Simulation summary

According to TASK, N-decorated O vacancy near the interface of amorphous SiO2 on amorphous InGaZnO4 (a-InGaZnO4 side of interface 1, d = 0.8 Å) (remark: one site in one model; the passivant doesn't stay bonded at the defect; includes a wider rearrangement of the stack; an unsure charge correction; its depth differs with its charge; the same calculation in HSE06 missed its lab check) has a (+4/+3) charge transition level above the a-InGaZnO4 VBM of 1.04 eV.
At the r²SCAN level, S-decorated O vacancy near the interface of amorphous Al2O3 on amorphous InGaZnO4 (a-Al2O3 side of interface 1, d = 2.0 Å) (remark: one site in one model; the same calculation in HSE06 missed its lab check) shows a (+2/0) charge transition level above the a-InGaZnO4 VBM of 1.19 eV.
According to TASK, H_i near the a-HfO2/a-InGaZnO4 interface (host a-InGaZnO4, depth from interface 2: 5.8 Å, bonded neighbors: 1 O at q = +1, 1 O at q = -1) (remark: one site in one model; one charge is only metastable; the glass itself may hold the carrier; the H stays a proton, with its electrons on the stack's own atoms; the same calculation in HSE06 missed its lab check) has a (+1/-1) charge transition level above the a-InGaZnO4 VBM of 3.13 eV.